DFT results

usovite-type Ba$_{2}$CaCoF$_{14}$V$_{2}$ / r2SCAN+U / D$_{calc}$ 4.51 g/cm^3 / ΔE vs. competing phases 0 meV per atom
orthorhombic Se$_{5}$Zr (space group #63) / vdW-DF3-opt2 / D$_{calc}$ 5.19 g/cm^3 / ΔE vs. competing phases 21 meV per atom / N(E$_{F}$) 0.01 per eV per atom